Formula	Symmetry	Case	measured	Method	Remark	Result
niobium indium carbide MAX phase	-	-	band gap 0 eV (a metal, no gap)	r²SCAN	-	computed energy gap 0.00 eV
elpasolite Cs2NaBiF6	Fm-3m	-	-	PBE0	-	computed lowest direct bandgap 7.36 eV; mass density 5.14 g cm⁻³; ΔE vs. competing phases -14 meV per atom
Rb2AgFeCl6	Fm-3m	-	-	r2SCAN+U+rVV10	-	mass density 3.56 g cm⁻³; ΔE vs. competing phases -23 meV per atom
NdMnCuGe2	I-4m2, #119	-	-	r²SCAN	4f moments left out	largest local moment 3.64 μ_B; magnetisation μ0M 0.49 T; Fermi-level spin polarization magnitude 34 %; E(lowest non-FM order) − E(FM) 60 meV per magnetic atom
MgMn2O4 (magnesium manganite)	I41/amd, #141	-	-	PBEsol+DMFT at 600 K	-	DMFT magnetic-ion character of the band-edge states (lesser of the two edge values, 0 if there is no gap or a broad band defines it) 60 %; mean persistent Mn moment (DMFT) 3.9 μ_B
La2NBr2	R-3m, #166	-	-	r2SCAN+rVV10	-	net magnetic moment μ 0.00 μB/atom
YPd3S4	Pm-3n, #223	-	-	r²SCAN	-	net magnetic moment μ 0.00 μB/atom
RbAu2TaSe4	P2	-	-	HSE06	-	computed lowest direct bandgap 2.40 eV
Al2TiVO6	R-3, #148	-	-	r²SCAN	-	mass density 4.39 g cm⁻³; ΔE vs. competing phases 49 meV per atom; cohesive energy of the solid 6.46 eV per atom
CrWCl6	P2/m, #10	-	-	r2SCAN+U+rVV10	-	largest local moment 2.78 μ_B; magnetisation μ0M 0.00 T; E(lowest non-FM order) − E(FM) -8 meV per magnetic atom
CeBr3 (cerium bromide)	P63/m, #176	-	-	r2SCAN+U	-	incompressibility 29 GPa
Li2Mg3Te4	P-43m, #215	-	-	a fit to the RPA's screening (on r2SCAN's bands)	-	range-separation parameter 1.10 Å⁻¹
AuVCl6	P-1, #2	-	-	r2SCAN+rVV10	-	mass density 4.22 g cm⁻³; ΔE vs. competing phases 47 meV per atom; cohesive energy of the solid 3.10 eV per atom
SrSnS2	P21/c, #14	-	-	r²SCAN	-	ε_elec from r2SCAN 7.54
ZrNb3	Fm-3m, #225	-	-	r²SCAN	-	mass density 8.07 g cm⁻³; cohesive energy of the solid 6.15 eV per atom; density of states at the Fermi level 1.74 per eV per atom
CuCo2(CN)3	Cmc21, #36	-	-	r²SCAN	the magnetic order is undecided	largest local moment 1.68 μ_B; magnetisation μ0M 0.00 T; Fermi-level spin polarization magnitude 0.0 %; E(lowest non-FM order) − E(FM) -1 meV per magnetic atom
KBe4As2Se2	Amm2, #38	-	-	rev-vdW-DF2	-	net magnetic moment μ 0.00 μB/atom
Y4MnFe3O12	P21/c, #14	-	-	r²SCAN	-	mass density 5.70 g cm⁻³; ΔE vs. competing phases 3 meV per atom
NbRhSb	Pnma, #62	-	-	GGA-PBE	-	computed energy gap 0.00 eV
CsSrCl3 (cesium strontium chloride)	Imma, #74	-	-	HSE06	-	computed lowest direct bandgap 6.66 eV
AlBO3	C2/c	-	-	G0W0 with the Bethe-Salpeter equation (from r2SCAN)	estimated for the indirect exciton, with the direct one at 9.74 eV	computed Eg^opt (G0W0+BSE) 9.49 eV
LiBaN	P42/mmc, #131	-	-	r²SCAN	-	mass density 4.25 g cm⁻³; cohesive energy of the solid 3.29 eV per atom
TlVCl3	P63/mmc	-	-	HSE06	-	largest local moment 2.44 μ_B; magnetisation μ0M 0.00 T; E(lowest non-FM order) − E(FM) -116 meV per magnetic atom
LaIr3	R-3m, #166	-	-	GGA-PBE	-	formation enthalpy -0.52 eV per atom
La2MnGaO6	P21/c, #14	-	-	GGA-PBE	-	cell volume per atom 12.4 Å³ per atom
Au2O3 (gold(III) oxide)	Fdd2, #43	-	-	r²SCAN	-	shear modulus μ 45 GPa; elastic modulus (E) 119 GPa
Y3BiSe6	P21/m, #11	-	-	r2SCAN+rVV10	-	net magnetic moment μ 0.00 μB/atom
LaIr2P2	P4/nmm	-	-	r²SCAN	-	formation enthalpy -1.13 eV per atom
double perovskite Sr2InTaO6	-	gap: HSE06	-	the Bethe-Salpeter equation (on r2SCAN's bands)	-	Bethe-Salpeter binding energy Eb of the first singlet exciton 1.097 eV; energy of the first bright exciton relative to the lowest singlet exciton 241 meV; singlet–triplet exchange splitting of the lowest exciton 283.8 meV
KSrRuO4	Cmcm	-	-	r²SCAN	-	mass density 5.01 g cm⁻³; cohesive energy of the solid 4.81 eV per atom
NaC6	P6/mmm, #191	-	-	r2SCAN+rVV10	-	net magnetic moment μ 0.00 μB/atom
Mg3As2Cl12	P3, #143	-	-	r2SCAN+rVV10	-	mass density 2.41 g cm⁻³; ΔE vs. competing phases 21 meV per atom; cohesive energy of the solid 3.19 eV per atom